Simulation summary

r2SCAN gives intermetallic NbCd<sub>3</sub> in Pm-3m a plasma frequency ω<sub>p</sub> of 3.94 eV, a root-mean-square Fermi velocity of 5.44 ×10⁵ m/s and a ρ<sub>0λ</sub> product of 18.3 ×10⁻¹⁶ Ω m².
r2SCAN gives intermetallic Sc<sub>3</sub>Pd<sub>2</sub>Ga in P4/mmm a plasma frequency ω<sub>p</sub> of 4.94 eV, a root-mean-square Fermi velocity of 5.26 ×10⁵ m/s, a ρ<sub>0λ</sub> product of 11.4 ×10⁻¹⁶ Ω m², a smallest principal plasma frequency of 4.03 eV, an ω<sub>p</sub>,max of 5.34 eV and a product of resistivity and electron mean free path along the most favourable axis of 10.0 ×10⁻¹⁶ Ω m².